Computed values

Pt7BiSb2 [#139] / r²SCAN / absolute value of the nuclear quadrupole coupling constant of antimony 61.4 MHz / maximum antimony nuclear quadrupole resonance (NQR) frequency 18.4 MHz
HfPdAl [#189] / r²SCAN / absolute value of the nuclear quadrupole coupling constant of aluminum 3.27 MHz / maximum aluminum nuclear quadrupole resonance (NQR) frequency 0.934 MHz